Calculated properties

crystal; symmetry; case; functional; remark; formation enthalpy [eV per atom]
Li₂YLuS₄; I4̄m2, No. 119; -; DFT-PBEsol; -; -1.89
MgPb₃S₄; C2/m, No. 12; -; rSCAN; doubtful: it includes the strain energy of another functional's geometry; -0.89
Ti3Ru5; P4/mmm; -; DFT-r2SCAN; -; -0.43
Ag₂CdSiSeTe₃; P1, No. 1; P1 order with 42% unlike pairs; PET-OMAD-S (machine-learned potential); -; -0.15
TaIrO₄; Pmn2₁, No. 31; -; DFT-r2SCAN; -; -1.99
LaAuZn2Si; Imm2; -; vdW-DF-cx; doubtful: it includes the strain energy of another functional's geometry; -0.55
ScPO₄; Cmcm, No. 63; -; DFT (LDA); doubtful: it includes the strain energy of another functional's geometry; -3.17
ScPd₅Ge₂; Immm, No. 71; -; vdW-DF3-opt2; doubtful: it includes the strain energy of another functional's geometry; -0.55
ZnPb₃S₃Se; R3m, No. 160; -; rMS-RPBEl; doubtful: it includes the strain energy of another functional's geometry; -0.35
Sn₂PTeSe₃; C2, No. 5; -; DFT-PBEsol; -; -0.15
FePt₃Ni₄; Immm, No. 71; -; PET-OMat-S (machine-learned potential); -; -0.14
MgSn₅Te₆; C2/m, No. 12; -; DFT-PBEsol; -; -0.37
CdZn₂HgSe₃Te; Cm, No. 8; Cm order with 50% unlike pairs; PET-OMat-S (machine-learned potential); -; -0.49
Mg₃AuAg₂; P4/mmm, No. 123; -; DFT-HSE06; doubtful: it includes the strain energy of another functional's geometry; -0.36
KH₂OCl; Pmma, No. 51; -; DFT-r2SCAN; -; -1.49
CoNi₃Se₂S₂; Cmm2, No. 35; -; DFT-r2SCAN; -; -0.38
Mo₄Al; I4/m, No. 87; -; DFT-r2SCAN; -; -0.13
La₂AlSi; Amm2, No. 38; -; DFT-PBEsol; -; -0.58
C₂Cl₄N₃Bi; Cmcm, No. 63; -; rVV10; -; 0.01
BaSnS₃; Cmcm, No. 63; -; DFT-HSE06; -; -1.15
Ag₃Ni₃Al; R3m, No. 160; -; SevenNet-l3i5 (machine-learned potential); -; 0.04
InAlTe₂; R3̄m, No. 166; -; DFT-r2SCAN; -; -0.35
Ga₇P₄Sb₃; R3m, No. 160; -; PET-OMat-S (machine-learned potential); -; -0.22
TiTa₃SSe₇; Pm, No. 6; -; r2SCAN+D3(BJ); -; -1.01
MoW₃NiSi₇; Pmm2, No. 25; -; DFT-PBEsol; -; 0.07
CoNiCu₅; Cm, No. 8; -; DFT-PBEsol; -; 0.08
Hf₂SiGe; Pmmm, No. 47; -; DFT-PBEsol; -; -0.53
AgCu₂In₅; Cm, No. 8; -; PET-OMat-S (machine-learned potential); -; 0.05
Sn3Si5C8; P3m1; -; r2SCAN+rVV10; -; 0.67
HfFeAuSi2; I-4m2; -; WC; -; -0.34
TaRe₃Se₆Te₂; P6̄m2, No. 187; -; HSE06+D3(BJ); doubtful: it includes the strain energy of another functional's geometry; -0.15
Mg₂CoCuN₂; Pmmm, No. 47; -; vdW-DF2; doubtful: it includes the strain energy of another functional's geometry; -0.35